When the reconstructed hydroxylated (0001) surface of hexagonal La2O3 with 2.5 of its OH groups per nm² replaced by chlorine (1.20 nm^2 surface supercell) is calculated with r²SCAN+rVV10 (remark: from a provisional projection), the mean ICOHP for Cl-La pairs where the added Cl binds to 3 La is -2.01 eV and the ICOBI-derived mean bond order of Cl–La bonds formed by added Cl having 3 La in the first coordination shell is 0.32.